First-principles data

r2SCAN+rVV10 run on pristine tungsten (110) substrate, surface W atom (bonded to 10 W, and to Mo of the adsorbate; level with the adsorbate-free surface's top heavy atom; one of 2 alike) beside reacted MoCl5 (split into Cl2Mo (on W) and 3 × Cl (on W)), adsorption density 0.88 nm⁻² (remark: other products may be lower) finished: min. W-W bond distance = 2.69 angstrom, longest W-W bond distance = 3.17 angstrom, r(W_surf–Mo_ads) = 2.50 angstrom